| Formula | Space group | System | Functional | Remark | Result |
|---|---|---|---|---|---|
| Y3SnC | Pm-3m | r²SCAN geometry | r2SCAN+SOC + Boltzmann transport with a constant mean free path | the same calculation in r2SCAN missed its lab check | ordinary Hall effect (OHE) coefficient at 295 K (weak field, negative for electrons) -6.97 ×10⁻¹⁰ m³/C |
| bare TiN(100) slab | - | reaction MoO2Cl2 → MoO2Cl* + Cl* at a full inhibitor layer of butylphosphonic acid (bound by BuPO3H2 → PC4H10O3* + ½ H2; 5.6 per nm²), less one molecule per cell,, 1.78 nm² supercell, gas pressure 10 Pa | transition-state theory on r2SCAN+rVV10 | not checked against measurements; the adsorbed precursor is ionized, so this holds only at about one per cell; with estimated vibrations | log10 of the first-order pre-exponential factor for reaction of the adsorbed species in s⁻¹ at 400 °C 10.5; log10[k(400 °C)/s⁻¹] for the adsorbed precursor state reacting 4.2 |